Calculated properties

With DFT (PBEsol), we obtain for GePdPt3Si3 in Pm, monoclinic (biaxially strained by +3% in the (010) plane) an electronic density of states near the Fermi level (within about 0.2 eV) of 0.268 states/eV per atom, a total energy per atom referenced to zero strain of 16.10 meV/atom and a mean biaxial stress (tension positive) of 5.328 GPa.
With SevenNet-0 (machine-learned potential), we obtain for BiFe2O6Sb in Cm, monoclinic (biaxially strained by +1% in the (100) plane) a total energy per atom referenced to zero strain of 1.020 meV/atom and a mean biaxial stress (tension positive) of 1.128 GPa.